| compound | space group | system | theory | result |
|---|---|---|---|---|
| WSiC2 | #160 | - | r²SCAN | unit cell dimension a 3.100 Å; c-axis lattice parameter 16.75 Å |
| ZrHfSe2Te2 | - | two-dimensional crystal | GGA-PBE | unit cell dimension a 3.866 Å; mean nearest-neighbor separation 2.753 Å; thickness t measured between outermost atomic centres 3.377 Å; mean separation ⟨d⟩ between hafnium and its 6 closest neighbors 2.790 Å; mean separation ⟨d⟩ between zirconium and its 6 closest neighbors 2.809 Å |